DFT results

formula	system	method	remark	isotropic ⁹¹Zr hyperfine coupling a [MHz]
m-zirconium oxide	Cl substitutional on O neighboring a Ga substitutional on Zr, charge -1, spin 1/2, on the O site with 3 Zr at a mean 2.09 Å, about C1 symmetry, nucleus: Zr with 7 O at 2.05 to 2.30 Å, 5.64 Å from the atom with the most spin	HSE06	hardly checked against measurements for such a metal; this charge is never the stable one; much of the isotropic part may be the PAW potential's error; the isotropic part is numerically unsure by about 3 MHz; the orbital term is left out, and may be large; the isotropic part lacks core polarization	-6.35